Computed values

DFT-PBEsol run on ordered Ga0.5Al0.5P0.25As0.75 in No. 8, +2% uniaxial deformation along [100], cell otherwise fixed finished: harmonic mean of the directional hole effective masses = 0.177 m₀, strain-induced change in total energy = 3.609 meV/atom, uniaxial stress σ (positive in tension) = 2.795 GPa
DFT-PBEsol run on kalsilite (KAlSiO4) in P63 finished: harmonic mean of the directional hole effective masses = 2.017 m₀
DFT-PBE run on CGe2OS in No. 9, +1.5% equibiaxial strain in (001), other strain components zero finished: harmonic mean of the directional hole effective masses = 1.595 m₀, strain-induced change in total energy = 2.687 meV/atom, average in-plane stress (tensile positive) = 1.723 GPa
DFT-PBEsol run on O5SnW in No. 31 (remark: doubtful) finished: harmonic mean of the directional hole effective masses = 2.161 m₀